Simulation summary

compound  system  theory  remark  result
gaseous Ta(NtBu)(NMe2)3⁻  doublet, anion of: (tert-butylimido)tris(dimethylamido)tantalum  ωB97X-D3(BJ)  the ion is at best metastable  Hirshfeld charge on the Ta atom 0.55 e; Hirshfeld charge on the tert-butylimido ligand -0.55 e; least positive Hirshfeld charge on one dimethylamido ligand -0.37 e; most positive Hirshfeld charge on one dimethylamido ligand -0.30 e; Hirshfeld spin population on the Ta atom 0.76; Hirshfeld spin population on the tert-butylimido ligand 0.02
gaseous TaCl5(NCMe)  name: (acetonitrile)pentachlorotantalum  ωB97X-D3(BJ)  -  Hirshfeld charge on the Ta atom 0.57 e; least positive Hirshfeld charge on one Cl atom -0.18 e; most positive Hirshfeld charge on one Cl atom -0.10 e; Hirshfeld charge on the acetonitrile ligand 0.27 e
gaseous TaCl4(OPh)⁺  doublet, cation of: tetrachloro(phenoxo)tantalum  ωB97X-D3(BJ)  -  Hirshfeld charge on the Ta atom 0.68 e; least positive Hirshfeld charge on one Cl atom -0.06 e; most positive Hirshfeld charge on one Cl atom -0.02 e; Hirshfeld charge on the phenoxo ligand 0.50 e; Hirshfeld spin population on the Ta atom 0.01; lowest Hirshfeld spin population on one Cl atom 0.00
gaseous Ta(NtBu)F3  name: (tert-butylimido)trifluorotantalum  ωB97X-D3(BJ)  -  Hirshfeld charge on the Ta atom 0.91 e; Hirshfeld charge on the tert-butylimido ligand -0.21 e; Hirshfeld charge on each F atom -0.23 e
gaseous Ta(SiCl3)Cl4⁻  doublet, rearranged, anion of: tetrachloro(trichlorosilyl)tantalum  ωB97X-D3(BJ)  -  Hirshfeld charge on the Ta atom 0.37 e; Hirshfeld spin population on the Ta atom 0.76
gaseous Ta(NEt2)2⁺  singlet, rearranged, cation of: bis(diethylamido)tantalum  ωB97X-D3(BJ)  a ground state's spin is unsure  Hirshfeld charge on the Ta atom 0.55 e
gaseous TaF4(NHMe)⁻  doublet, anion of: tetrafluoro(methylamido)tantalum  ωB97X-D3(BJ)  -  Hirshfeld charge on the Ta atom 0.59 e; least positive Hirshfeld charge on one F atom -0.36 e; most positive Hirshfeld charge on one F atom -0.30 e; Hirshfeld charge on the methylamido ligand -0.25 e; Hirshfeld spin population on the Ta atom 0.80; lowest Hirshfeld spin population on one F atom 0.01
gaseous TaH5  name: tantalum pentahydride  ωB97X-D3(BJ)  -  Hirshfeld charge on the Ta atom 0.63 e; least positive Hirshfeld charge on one H atom -0.15 e; most positive Hirshfeld charge on one H atom -0.12 e
gaseous TaF3Cl  name: chlorotrifluorotantalum  ωB97X-D3(BJ)  -  Hirshfeld charge on the Ta atom 0.81 e; Hirshfeld charge on each F atom -0.22 e; Hirshfeld charge on the Cl atom -0.15 e; Hirshfeld spin population on the Ta atom 0.86; Hirshfeld spin population on each F atom 0.03; Hirshfeld spin population on the Cl atom 0.05
gaseous Ta(NtBu)Br⁻  doublet, anion of: bromo(tert-butylimido)tantalum  ωB97X-D3(BJ)  -  Hirshfeld charge on the Ta atom -0.05 e; Hirshfeld charge on the tert-butylimido ligand -0.54 e; Hirshfeld charge on the Br atom -0.41 e; Hirshfeld spin population on the Ta atom 1.02; Hirshfeld spin population on the tert-butylimido ligand -0.03; Hirshfeld spin population on the Br atom 0.01
gaseous Ta(NEt)Br3⁺  doublet, cation of: tribromo(ethylimido)tantalum  ωB97X-D3(BJ)  -  Hirshfeld charge on the Ta atom 0.65 e; Hirshfeld charge on the ethylimido ligand 0.19 e; least positive Hirshfeld charge on one Br atom 0.03 e; most positive Hirshfeld charge on one Br atom 0.08 e; Hirshfeld spin population on the Ta atom 0.07; Hirshfeld spin population on the ethylimido ligand 0.81
gaseous Ta(NtBu)(NEtMe)3  name: (tert-butylimido)tris(ethylmethylamido)tantalum (TBTEMT)  ωB97X-D3(BJ)  -  Hirshfeld charge on the Ta atom 0.66 e; Hirshfeld charge on the tert-butylimido ligand -0.30 e; least positive Hirshfeld charge on one ethylmethylamido ligand -0.14 e; most positive Hirshfeld charge on one ethylmethylamido ligand -0.09 e
gaseous TaEtCl3  name: trichloro(ethyl)tantalum  ωB97X-D3(BJ)  -  Hirshfeld charge on the Ta atom 0.56 e; Hirshfeld charge on the ethyl ligand -0.11 e; least positive Hirshfeld charge on one Cl atom -0.17 e; most positive Hirshfeld charge on one Cl atom -0.14 e; Hirshfeld spin population on the Ta atom 0.80; Hirshfeld spin population on the ethyl ligand 0.04
gaseous TaO2F⁻  doublet, anion of: fluorodioxotantalum  ωB97X-D3(BJ)  -  Hirshfeld charge on the Ta atom 0.42 e; Hirshfeld charge on each O atom -0.55 e; Hirshfeld charge on the F atom -0.32 e; Hirshfeld spin population on the Ta atom 0.99; Hirshfeld spin population on each O atom 0.00; Hirshfeld spin population on the F atom 0.01
gaseous Ta(GeH3)Cl4⁻  doublet, anion of: tetrachloro(germyl)tantalum  ωB97X-D3(BJ)  -  Hirshfeld charge on the Ta atom 0.34 e; Hirshfeld charge on the germyl ligand -0.27 e; least positive Hirshfeld charge on one Cl atom -0.31 e; most positive Hirshfeld charge on one Cl atom -0.23 e; Hirshfeld spin population on the Ta atom 0.79; Hirshfeld spin population on the germyl ligand 0.03
gaseous TaHCl3  name: trichlorohydridotantalum  ωB97X-D3(BJ)  -  Hirshfeld charge on the Ta atom 0.52 e; Hirshfeld charge on the H atom -0.12 e; least positive Hirshfeld charge on one Cl atom -0.16 e; most positive Hirshfeld charge on one Cl atom -0.12 e; Hirshfeld spin population on the Ta atom 0.83; Hirshfeld spin population on the H atom 0.02